Computed values

With DFT-r2SCAN, we obtain for an O atom (bonded to 1 In, 1 Ga and 1 Zn at 1.79 to 2.21 Å) in amorphous InGaZnO4 of low density (4.75 g/cm³) (defect-free, quenched sample 6) (remark: such values missed their lab check; a learned potential made the glass) a ¹⁷O quadrupolar coupling constant C_Q of 4.67 MHz and an asymmetry parameter of the nuclear quadrupole interaction of 0.56.